amorphous SiO2 with 4.1 OH per nm², reaction O-H* + SiH4 → O-SiH3* + H2 (first ligand exchange), 1.45 nm² cell
functional: r²SCAN+rVV10
remark: one patch of a glass that a learned potential made
zero-point energy correction to the activation energy from the adsorbed state: -0.13 eV
zero-point energy correction to the transition-state energy relative to the separated reactants: -0.08 eV
zero-point energy correction to the adsorption energy before reaction: 0.04 eV
ΔE_ZPE of the overall reaction, from separated reactants to separated products: -0.16 eV

otherwise clean Si(001)-2×1, reaction SiH2* → SiH* + H* (decomposition of an adsorbed fragment; the group's H moves to a surface Si atom that is bonded to its site) bridging neighbouring atoms of two dimers in one row (Si and Si), 2.36 nm² cell
functional: r²SCAN+rVV10
remark: the reference surface relaxed to a lower form
E_ZPE(TS) − E_ZPE(initial state): -0.09 eV
zero-point vibrational contribution to the energy of reaction: -0.01 eV

otherwise passivated Si(001)-(2×1):H surface, reaction F* + H* → HF(g) (recombinative desorption) at the two atoms of one dimer (Si-F and Ge-H), in-plane supercell area of 2.36 nm²
functional: r²SCAN+rVV10
zero-point correction to the activation barrier: -0.04 eV
zero-point correction to the reaction energy (to the separated products): -0.03 eV

clean Si(001)-2×1, reaction AsH3(g) → AsH2* + H* (dissociative adsorption; AsH2 goes to the Si atom and H to the Sb atom) at the two atoms of one dimer (bare Si and bare Sb), 2.36 nm² cell
functional: r²SCAN+rVV10
remark: the adsorbed state is at another site
zero-point energy correction to the activation energy from the adsorbed state: -0.12 eV
zero-point energy correction to the adsorption energy before reaction: 0.07 eV

hydroxylated m-HfO2 (001) surface, bridging OH density 7.6 nm⁻², etch step *Hf + *OH + HF(g) + H2O(g) → *Hf-F + H2O(g) + H2O(g) (HF turning OH into H2O, with H2O as the proton's relay), surface area of 1.06 nm² per cell
functional: r²SCAN+rVV10
zero-point correction to the activation barrier from the adsorbed state: -0.03 eV
zero-point energy correction to the transition-state energy, relative to the separated reactants: 0.14 eV
zero-point correction to the joint adsorption energy of both molecules before they react: 0.17 eV
zero-point contribution to the reaction energy with reactants and products both at infinite separation: 0.00 eV

bilayer-stepped 4H-SiC(000-1), otherwise H-saturated, reaction C3H8(g) → CH(CH3)2* + H* (dissociative adsorption) at two neighbouring atoms of a step's edge (bare Si and bare Si), A = 2.62 nm² per surface cell
functional: r²SCAN+rVV10
remark: a structure isn't fully relaxed
zero-point energy correction to the activation energy from the adsorbed state: -0.17 eV

H-terminated Si0.75Ge0.25(001)-(2×1) apart from the reaction site, pseudomorphically strained to Si (−1.0%), reaction Ge2H6(g) → GeH3* + GeH3* (dissociative adsorption; GeH3 goes to the Ge atom and GeH3 to the Si atom) at the two atoms of one dimer (bare Si and bare Ge), A = 2.36 nm² per surface cell
functional: r²SCAN+rVV10
remark: one random arrangement of the alloy
zero-point energy correction to the activation energy from the adsorbed state: -0.06 eV
zero-point energy correction to the transition-state energy relative to the separated reactants: -0.04 eV
zero-point energy correction to the adsorption energy before reaction: 0.02 eV

otherwise uncovered (110) surface of GaAs, reaction AsH2* → AsH* + H* (decomposition of an adsorbed fragment; the group's H moves to a surface As atom that is three or more bonds from its site, and its As atom bonds to a surface As atom that is three or more bonds from its site) at two bonded surface atoms (Ga-AsH2 and As-H), A = 1.35 nm² per surface cell
functional: r²SCAN+rVV10
E_ZPE(TS) − E_ZPE(initial state): -0.04 eV
zero-point vibrational contribution to the energy of reaction: -0.02 eV

clean Y2O3(111) slab with the bixbyite structure, ligand transfer O* + Hacac → O-H* + acac*, which hands acac to a top Y atom (originally bonded to 5 O), surface area of 1.94 nm² per cell
functional: r²SCAN+rVV10
zero-point correction to the activation barrier from the adsorbed state: -0.06 eV
zero-point energy correction to the transition-state energy, relative to the separated reactants: -0.06 eV
zero-point correction to the adsorption energy before reaction: 0.01 eV
ΔE_ZPE for the reaction, from isolated reactants to product: 0.00 eV

GaN(0001), with three Cl for every four top Ga atoms, etch step *GaCl + *N + HF(g) + HF(g) → *GaCl-F + *N-H + HF(g) (HF splitting its H-F bond over GaCl and N, with a second HF as the proton's relay), at one NGa₄ unit with initial-state N–Ga distances of 1.93, 1.94, 1.95 and 1.98 Å, lateral cell area 1.05 nm²
functional: r²SCAN+rVV10
remark: other bonds change too; the polar slab has an unscreened field; the saddle covers only a later part of the step
zero-point correction to the activation barrier from the adsorbed state: -0.04 eV
zero-point energy correction to the transition-state energy, relative to the separated reactants: 0.04 eV

(0001) surface of ruthenium carrying 4.0 O per nm² on the terrace, etch step *RuO + *O → RuO2(g) (the Ru is an adatom, and takes O from the terrace), surface area of 1.01 nm² per cell
functional: r²SCAN+rVV10
ZPE(TS) − ZPE(IS): -0.03 eV

amorphous InGaZnO4 with 6.9 OH/nm², reaction O-Ta(NtBu)(NEt2)2* + H2O → O-Ta(NtBu)(NEt2)(OH)* + HNEt2 (co-reactant's ligand exchange; following O-H* + Ta(NtBu)(NEt2)3 → O-Ta(NtBu)(NEt2)2* + HNEt2; the grafted Ta is bonded to two O of the surface), A = 1.16 nm² per surface cell
functional: r²SCAN+rVV10
remark: one patch of a glass that a learned potential made; the reference surface relaxed to a lower form
zero-point energy correction to the activation energy from the adsorbed state: -0.11 eV
zero-point energy correction to the transition-state energy relative to the separated reactants: 0.00 eV
zero-point energy correction to the adsorption energy before reaction: 0.10 eV
ΔE_ZPE of the overall reaction, from separated reactants to separated products: 0.10 eV